Calculated properties

r²SCAN+rVV10 predicts that C26H30N2NiO4P2S4 (No. 2) has a hole eff. mass (2° from a) of 8.6 mₑ.
r²SCAN+U predicts that EuMnO3 (Pnma) has a europium site moment of 6.23 Bohr magnetons and a manganese site moment of 3.27 Bohr magnetons.
r²SCAN+rVV10 predicts that Ce2OSBr2 (No. 26) has a volume per atom of 26.0 Å^3/atom.
r²SCAN gives RuCdF6 (No. 148) an E_form of -2.18 eV/atom.
r²SCAN+U predicts that Al2MnTeO8 (No. 65) has a single-crystal elastic constant C11 of 618 GPa, a single-crystal elastic constant C12 of 23.5 GPa, a single-crystal elastic constant C13 of 101 GPa, a single-crystal elastic constant C22 of 340 GPa, a single-crystal elastic constant C23 of 160 GPa and a single-crystal elastic constant C33 of 516 GPa.
r²SCAN gives Zn6ScCa5 (No. 65) a ρλ figure of merit along the worst transport axis of 16.4 ×10⁻¹⁶ Ω m².
r²SCAN+rVV10 gives C8H16Au2N8Ni (No. 12) a μ_0M_s of 0.066 T.
HSE06 gives Zr6CrI12 (No. 148) a calculated Eg^dir of 1.62 eV, a calculated electronic band gap Eg with SOC included of 1.57 eV and a calculated min. direct gap (incl. SOC) of 1.60 eV.